Simulation summary

[r²SCAN] HfAgZn2 [Cmcm]: V_zz at the Zn nucleus = 1.84 ×10²¹ V/m², η_Q(Zn) = 0.04, Zn NQCC (absolute value) = 5.42 MHz, highest pure quadrupole resonance frequency of zinc = 1.62 MHz
[r2SCAN+U+rVV10] RbLi₂MnCl₆ [P1]: V_zz at the Rb nucleus = -2.60 ×10²¹ V/m², η_Q(Rb) = 0.45, Rb NQCC (absolute value) = 8.39 MHz, highest pure quadrupole resonance frequency of rubidium = 4.33 MHz, V_zz at the Mn nucleus = -1.73 ×10²¹ V/m², η_Q(Mn) = 0.06
[r²SCAN] La₂Cu₂Zn₁₅ [R-3m]: V_zz at the La nucleus = -2.05 ×10²¹ V/m², η_Q(La) = 0.00, La NQCC (absolute value) = 10.2 MHz, highest pure quadrupole resonance frequency of lanthanum = 2.19 MHz, V_zz at the Cu nucleus = -1.35 ×10²¹ V/m², η_Q(Cu) = 0.00
[r²SCAN] Hf2NiCu3In2 [P3m1]: V_zz at the Ni nucleus = -0.09 ×10²¹ V/m², η_Q(Ni) = 0.00, Ni NQCC (absolute value) = 0.345 MHz, highest pure quadrupole resonance frequency of nickel = 0.173 MHz
[r2SCAN+rVV10] Y2RhTe [R3m]: V_zz at the Rh nucleus = 1.08 ×10²¹ V/m², η_Q(Rh) = 0.00, V_zz at the Te nucleus = 14.6 ×10²¹ V/m², η_Q(Te) = 0.00
[r2SCAN+U] LiCuMn₂O₆ [Cm]: V_zz at the Li nucleus = -0.092 ×10²¹ V/m², η_Q(Li) = 0.84, Li NQCC (absolute value) = 0.089 MHz, highest pure quadrupole resonance frequency of lithium = 0.049 MHz, V_zz at the Cu nucleus = -14.8 ×10²¹ V/m², η_Q(Cu) = 0.28
[r²SCAN] La₃RuGa₃Ge₂ [P-62m]: V_zz at the La nucleus = 5.55 ×10²¹ V/m², η_Q(La) = 0.68, La NQCC (absolute value) = 27.7 MHz, highest pure quadrupole resonance frequency of lanthanum = 5.64 MHz, V_zz at the Ru nucleus = -2.93 ×10²¹ V/m², η_Q(Ru) = 0.00
[r2SCAN+rVV10] LiTlThCl₆ [P-31c]: V_zz at the Th nucleus = 3.56 ×10²¹ V/m², η_Q(Th) = 0.00, Th NQCC (absolute value) = 268 MHz, highest pure quadrupole resonance frequency of thorium = 80.4 MHz, V_zz at the Cl nucleus = -2.60 ×10²¹ V/m², η_Q(Cl) = 0.92
[r²SCAN] V4CrPt5 [P4/mmm]: V_zz at the Cr nucleus = -1.38 ×10²¹ V/m², η_Q(Cr) = 0.00, Cr NQCC (absolute value) = 5.00 MHz, highest pure quadrupole resonance frequency of chromium = 2.50 MHz
[r2SCAN+U+rVV10] RbKCuCl₄ [P2₁/m]: V_zz at the Rb nucleus = 1.49 ×10²¹ V/m², η_Q(Rb) = 0.81, Rb NQCC (absolute value) = 4.82 MHz, highest pure quadrupole resonance frequency of rubidium = 2.66 MHz, V_zz at the K nucleus = -1.12 ×10²¹ V/m², η_Q(K) = 0.59
[r2SCAN+rVV10] CsRbSn₂Cl₆ [C2/c]: V_zz at the Cs nucleus = 6.62 ×10²¹ V/m², η_Q(Cs) = 0.93, Cs NQCC (absolute value) = 0.549 MHz, highest pure quadrupole resonance frequency of cesium = 0.107 MHz, V_zz at the Rb nucleus = -1.85 ×10²¹ V/m², η_Q(Rb) = 0.18
[r2SCAN+rVV10] Cs₄ZnO₃ [P2₁/c]: V_zz at the Zn nucleus = 20.2 ×10²¹ V/m², η_Q(Zn) = 0.02, Zn NQCC (absolute value) = 59.7 MHz, highest pure quadrupole resonance frequency of zinc = 17.9 MHz